Simulation summary

tetragonal GaRb2F5 [P4/mmm, No. 123]
functional: HSE06
CBM effective mass: 0.56 m0

TaCu [P4/nmm]
functional: r2SCAN
near-Fermi-level density of states (DOS, window half-width ≈ 0.2 eV): 0.878 states/eV per atom
avg. Fermi velocity v_F: 3.283 10⁵ m/s

orthorhombic PdSr3As4 [Immm, No. 71], ε_biax = +2.4% in the (001) plane
functional: PBEsol
remark: without LO-TO splitting
highest optical phonon frequency at Γ: 229 1/cm

hexagonal ZnCd2S3 [P63mc, No. 186]
functional: HSE06
remark: without LO-TO splitting
highest optical phonon frequency at Γ: 332 1/cm

tetragonal ScLaSe2 [P4/mmm, No. 123], cell parameters taken from YScSe2
functional: PBEsol
basal-plane resistivity scaling figure of merit (ρ_0λ): 10.33 10⁻¹⁶ Ω m²
c-axis resistivity scaling figure of merit (ρ_0λ): 10.17 10⁻¹⁶ Ω m²

MgSc2GeO6 [P-3m1], -1.6% biaxial strain in the (0001) plane
functional: SevenNet-l3i5 (machine-learned potential)
cell volume per atom: 12.7 Å^3/atom

B19 PtV, uniaxial [001] strain of +3%
functional: MEAM (force field)
remark: without LO-TO splitting
highest optical phonon frequency at Γ: 284 1/cm

BaMgCu2P2 [P-3m1], -1% biaxial strain in the (11-20) plane
functional: r2SCAN
remark: without LO-TO splitting
highest optical phonon frequency at Γ: 282 1/cm

rhombohedral ordered In0.8Al0.2As0.2Sb0.8 [R3m, No. 160]
functional: HISS
theoretical direct band gap: 0.403 eV
harmonic mean of the directional hole effective masses: 0.105 m0

tetragonal Sn4Te5 [I4/m, No. 87]
functional: mBEEF
near-Fermi-level density of states (DOS, window half-width ≈ 0.2 eV): 0.601 states/eV per atom

orthorhombic H2HgNCl [Pmma, No. 51]
functional: LDA
cell volume per atom: 13.8 Å^3/atom

tetragonal VCu2S4 [P-42m, No. 111], ε_biax = +0.8% in the (001) plane
functional: r²SCAN+D3(BJ)
cell volume per atom: 20.4 Å^3/atom

tetragonal V3Hf3C5N [P4/mmm, No. 123]
functional: r²SCAN+D3(BJ)
ΔE_f: -0.82 eV/atom

RbBiSe2 [R-3m]
functional: WC
ΔE_f: -0.78 eV/atom

In3Al2SbTe6 [C2/m]
functional: r2SCAN
incompressibility: 34 GPa

V2CrCo6Al3 [Immm]
functional: PET-OMat-S (machine-learned potential)
transverse elastic wave velocity in the polycrystal: 3.977 km/s
Debye temperature from elastic constants: 578.2 K

trigonal RuHfI6 [P-31m, No. 162], (0001) in-plane biaxial strain of +1.5%, no out-of-plane cell relaxation
functional: HSE06+D3
theoretical band gap: 2.41 eV

tetragonal ZnPbCdMgSe4 [I-4, No. 82]
functional: r2SCAN
CBM effective mass: 0.45 m0

K2AgTlI4 [P2/m]
functional: PET-OMat-S (machine-learned potential)
lowest optical-branch frequency at the BZ center (negative for an imaginary mode): -36.18 1/cm

LaPdSi [I41md], +2.25% uniaxial strain along [110]
functional: PET-OMat-S (machine-learned potential)
cell volume per atom: 22.7 Å^3/atom

tetragonal Ga2AgSc [P4/mmm, No. 123]
functional: MACE-MPA-0 (machine-learned potential)
remark: without LO-TO splitting
highest optical phonon frequency at Γ: 213 1/cm

orthorhombic Cu3SrBaO5 [Amm2, No. 38]
functional: HSE06
near-Fermi-level density of states (DOS, window half-width ≈ 0.2 eV): 0.263 states/eV per atom

tetragonal Ga2Se2Te [I41md, No. 109], uniaxial [001] strain of -2%
functional: PBEsol
total energy per atom referenced to zero strain: 1.321 meV/atom
uniaxial tensile stress (negative in compression): -0.756 GPa

tetragonal AgGaTe2 (silver gallium telluride) [I-42d, No. 122]
functional: rev-vdW-DF2
ΔE_f: -0.22 eV/atom
experimental value: formation enthalpy -119.6 kJ/mol (298 K, EMF)